DFT results

Crystal & Symmetry & Case & Method & Calculated smallest direct gap [eV] \\
\hline
Ag2Al2SeS3 & C2 & +3% biaxial strain in the (001) plane, other dimensions held & HSE06@PBE & 2.631 \\